Calculated properties

[r²SCAN] Ru4NiAl5 (C2/m): N(E) within ~0.2 eV of E_F = 0.434 states/eV per atom
[r²SCAN] cubic TiMnFePt (F-43m, No. 216) (remark: doubtful; without LO-TO splitting): highest optical phonon frequency at Γ = 247 cm-1
[SCAN+rVV10] rhombohedral Hf3CrN4 (R-3m, No. 166): N(E) within ~0.2 eV of E_F = 0.243 states/eV per atom, DOS spin polarization near E_F = -21.89 %, largest single-site spin moment (m_max) = 2.208 Bohr magnetons
[SCAN+rVV10] Li2YAsO4 (P2/m): hole conductivity effective mass (directional harmonic mean) = 0.695 mₑ
[PBEsol] tetragonal LaSbS (P4/nmm, No. 129): ΔH_f = -1.6 eV/atom
[r²SCAN] hexagonal La2PtAs2 (P6_3/mmc, No. 194), under biaxial strain of +3% in the (0001) plane: strain perpendicular to the (0001) plane = -2.399 %
[N12-SX] monoclinic Be2Ge2PSbAs2 (C2, No. 5): computed electronic band gap = 1.0 eV
[PET-OMat-S (machine-learned potential)] rhombohedral Na2Cd2PSb (R3m, No. 160): wavenumber of the lowest-lying optical phonon at the Brillouin zone centre (negative if imaginary) = 51.49 cm-1
[r2SCAN+D3(BJ)] monoclinic TiV3SSe7 (Pm, No. 6): D_calc = 5.363 g/cm3, mean nearest-neighbour distance = 2.471 Å, a = 5.823 Å, b lattice parameter = 3.353 Å, lattice constant c = 12.46 Å, lattice angle β of the conventional cell = 90.16 deg
[PBEsol] Ru3Ga (Fm-3m): bulk modulus B_0 = 267 GPa
[HSE06+D3] monoclinic C10H8N6 (P2_1, No. 4), at p = 1 GPa: m_e* = 3.62 mₑ
[PET-OMat-S (machine-learned potential)] Mg3Y2Co2 (Cmmm): bulk modulus B_0 = 48 GPa
[PBEsol] trigonal Bi3RuSc2O9 (P-3m1, No. 164): ΔH_f = -1.8 eV/atom
[r²SCAN] tetragonal ZnNiN (P4/mmm, No. 123): average electron speed at the Fermi level = 3.040 10⁵ m/s
[BEEF-vdW] trigonal TiMnTe4 (P-3m1, No. 164), under biaxial strain of +3% in the (0001) plane: N(E) within ~0.2 eV of E_F = 0.637 states/eV per atom, DOS spin polarization near E_F = 28.32 %, largest single-site spin moment (m_max) = 3.315 Bohr magnetons, MAE per atom (> 0 for easy axis) = 0.345 meV atom⁻¹, volumetric magnetocrystalline anisotropy K_mc (positive for easy axis, negative for easy plane) = 1.915 MJ/m³, local orbital moment on the most magnetic species = 0.077 Bohr magnetons
[rev-vdW-DF2] hexagonal ReTe2 (P-6m2, No. 187), lattice parameters set to WTe2 values: N(E) within ~0.4 eV of E_F = 0.869 states/eV per atom, DOS spin polarization near E_F = 19.43 %
[PBEsol] tetragonal Cd4ZnSeTe4 (I-4m2, No. 119) (remark: without LO-TO splitting): highest optical phonon frequency at Γ = 184 cm-1
[r²SCAN] tetragonal Ba3Ga2O6 (I4/mmm, No. 139), at p = 20 GPa: average volume per atom = 14 Å3/atom
[B1WC] monoclinic In3Ga4AlP8 (Pm, No. 6): computed direct gap E_g,dir = 1.701 eV, median photon energy hν for optical transitions = 5.168 eV
[r²SCAN] orthorhombic CoNiCu3 (Imm2, No. 44), at p = 20 GPa: N(E) within ~0.2 eV of E_F = 0.520 states/eV per atom, DOS spin polarization near E_F = -40.22 %, largest single-site spin moment (m_max) = 1.904 Bohr magnetons
[r2SCAN+D3(BJ)] monoclinic C2H2N4O12 (P2_1/c, No. 14), under biaxial strain of +2.4% in the (010) plane (remark: doubtful): hole conductivity effective mass (directional harmonic mean) = 5.163 mₑ
[PBEsol+DMFT] Cd2NiC10N4O8H14Cl4 (P-1): maximum dynamically screened moment of a d shell in the paramagnetic state = 1.851 Bohr magnetons, largest instantaneous d-electron local moment = 1.895 Bohr magnetons
[MS1] Hf2OsPdP2 (P-4m2): N(E) within ~0.2 eV of E_F = 0.017 states/eV per atom
[optB86b-vdW] Sc2ZrPd (P4/mmm), -1% biaxial strain in the (001) plane: average electron speed at the Fermi level = 2.876 10⁵ m/s
[rSCAN] tetragonal Rb4HfO4 (I-42m, No. 121): computed electronic band gap = 2.6 eV
[r²SCAN] cubic Ta6PdPt (Pm-3, No. 200), +0.8% uniaxial strain parallel to [111]: N(E) within ~0.2 eV of E_F = 1.005 states/eV per atom, strain energy per atom = 0.720 meV atom⁻¹, stress along the uniaxial loading direction (positive for tension) = 1.678 GPa
[PBEsol] rhombohedral Zr3O (R-3c, No. 167), +0.75% uniaxial strain parallel to [11-20]: N(E) within ~0.2 eV of E_F = 0.445 states/eV per atom, strain energy per atom = 0.427 meV atom⁻¹, stress along the uniaxial loading direction (positive for tension) = 1.039 GPa
[GLLB-SC] Cu4I3Cl (P-43m), -1% biaxial strain in the (001) plane: hole conductivity effective mass (directional harmonic mean) = 0.475 mₑ
[PBEsol] Heusler Co2MnGa, under biaxial strain of +1.2% in the (001) plane: D_calc = 8.922 g/cm3, mean nearest-neighbour distance = 2.448 Å, minimum distance from Mn to its nearest neighbors = 2.448 Å, longest center-to-vertex distance in the Mn coordination polyhedron = 2.448 Å, strain perpendicular to the (001) plane = -1.540 %
[HSE06] trigonal KMgBiI6 (P312, No. 149): a = 7.744 Å, lattice constant c = 7.847 Å, D_calc = 4.213 g/cm3, mean nearest-neighbour distance = 3.021 Å, minimum distance from Mg to its nearest neighbors = 2.931 Å, longest center-to-vertex distance in the Mg coordination polyhedron = 2.931 Å
[r²SCAN] Co2NiCu4 (P1): ΔH_f = 0.1 eV/atom
[LDA] tetragonal Y2Pd12BiSb (I4/mmm, No. 139): N(E) within ~0.4 eV of E_F = 0.445 states/eV per atom